[vdW-DF-cx] Al7 As1 P3 Sb3 (space group P1, No. 1) (remark: doubtful: it includes the strain energy of another functional's geometry): energy relative to the composition-weighted average of Al7P3As4 and Al7P3Sb4 in their C2 forms = 4.602 meV per atom
[vdW-DF-cx] Al7 As3 P3 Sb1 (space group P1, No. 1) (remark: doubtful: it includes the strain energy of another functional's geometry): energy relative to the composition-weighted average of Al7P3As4 and Al7P3Sb4 in their C2 forms = 6.657 meV per atom